Compound, Symmetry, System, Method, Remark, Result
scandium indium sulfide (ScIn3S6), R3, -, vdW-DF-cx, -, calculated largest energy gap near the Fermi level 1.357 eV; calculated energy of the lowest unoccupied state relative to the highest occupied state 1.357 eV
Cd5HgS3Te2Se, Cm, -, LDA, doubtful: it includes the strain energy of another functional's geometry, ΔE_mix vs. Cm Cd5HgS3Te3 and Cm Cd5HgS3Se3 -4.573 meV/atom
Ti5MnIr6 intermetallic, P2/m, "(001) surface plane, 19.8 Å thick film", r2SCAN, not the ground state, net spin moment 0.33 Bohr magnetons per atom
BaCu2Al, P63/mmc, "(10-10) surface, 3.7 Å film", r2SCAN+SOC, -, surface energy γ 1.14 J/m²
NiAu4Cu3, Pmmm, "neutral Cu vacancy (next to 8 Au, 2 Cu and 2 Ni), 32-atom cell, from the pure elements", HSE06, doubtful: it includes the strain energy of another functional's geometry, defect formation enthalpy ΔHf 0.65 eV
zirconium titanium niobium nitride (Zr2TiNb2N5), I4mm, -, HSE06, -, DOS near EF (about ±0.4 eV) 0.338 states/eV per atom
Pd2Al intermetallic, I4/mmm, "(100) surface plane, 13.2 Å thick film", HSE06, doubtful: it includes the strain energy of another functional's geometry, surface energy γ 1.96 J/m²
cobalt hafnium germanide (Co2Hf3Ge4), C2/m, "(010) surface plane, 6.0 Å thick film", HSEsol, -, DOS near EF (about ±0.2 eV) 0.279 states/eV per atom; spin polarization near the Fermi level 3.50 %; largest atomic spin magnetic moment 1.741 Bohr magnetons
Th3P4-type Np3As4, -, "point defect Ti_Np, 8.33% Ti doping", PBEsol, -, DOS near EF (about ±0.4 eV) 2.291 states/eV per atom; spin polarization near the Fermi level 85.30 %; M_tot per cell 33.51 Bohr magnetons; largest atomic spin magnetic moment 2.985 Bohr magnetons
ScInAl2N4, C2/m, "(010) surface, 7.6 Å film", r2SCAN+rVV10, -, E_vac − E_VBM 4.33 eV
antiperovskite Sr3SnO, Pm-3m, "P substituting for O, 1 in 7", r2SCAN+D3(BJ)-ATM, -, calculated energy of the lowest unoccupied state relative to the highest occupied state 0.000 eV
tin titanium oxide (Sn2TiO4), P42/mbc, "point defect Hf_Sn, site fraction 1/8", LDA, doubtful: it includes the strain energy of another functional's geometry, energy of substitution -1.89 eV